We ran r2SCAN on Co substituting for Al at the Σ3 (112)[1-10] symmetric tilt grain boundary of L1₂ Al3Sc (0.61 at/nm² of solute) (remark: the functionals differ on the solute's moment) and found that its m_Co, magnetic moment of the Co solute is 1.11 Bohr magnetons.
We ran r2SCAN on the Co_Ni defect at the Σ9 (221)[1-10] symmetric tilt GB in CsCl-type NiAl (1.35 at/nm² of solute) (remark: a lower structure may exist; the solute's site lies off the boundary plane; the functionals differ on the solute's moment) and found that its m_Co, magnetic moment of the Co solute is 0.54 Bohr magnetons.